formula, symmetry, system, functional, result, measured
rock-salt TiN, Fm-3m, -, r²SCAN, crystallographic density D_x 5.42 g/cm3; cohesive energy per atom 6.68 eV/atom; electronic DOS g(E_F) 0.407 per eV per atom, "density 5.4 g/cm³ (face-centred cubic, 298 K), cohesive energy 6.63 eV per atom (cubic, atomization energy from thermochemical data at 298 K)"
zirconium titanium nitride (ZrTi₅N₄), C2/m, "neutral vacant N site, N-rich", r²SCAN, formation energy 3.87 eV, -
yttrium copper silicide (YCu₄Si₃), P4/mmm, -, r²SCAN, magnetic moment 0.00 μB per atom, -
InSbSe, P-3m1, -, r2SCAN+rVV10, crystallographic density D_x 5.54 g/cm3; energy relative to competing phases 27 meV/atom; cohesive energy per atom 3.12 eV/atom, -
scandium niobium silicide (ScNb₂Si₂), P4/mbm, -, r²SCAN, magnetic moment 0.00 μB per atom, -
BaPt₂SnBi intermetallic, P4/nmm, -, r²SCAN, crystallographic density D_x 11.21 g/cm3; energy relative to competing phases 30 meV/atom; cohesive energy per atom 4.55 eV/atom; electronic DOS g(E_F) 0.49 per eV per atom, -
calcium chromium molybdenum oxide (Ca₁₆CrMo₁₅O₄₈), P1̄, -, r2SCAN+U, bulk modulus B_0 180 GPa, -
Al₃₁Ge₁₆BiTe₁₆, P2, -, HSEsol, volume per atom 26.5 Å3/atom, -